First-principles data

Within optB88-vdW, YGaO3 (R-3) (R-3 order with 71% unlike pairs) (remark: doubtful: it includes the strain energy of another functional's geometry) is found to have an energy relative to the R32 order with 71% unlike pairs of -44.43 meV/atom.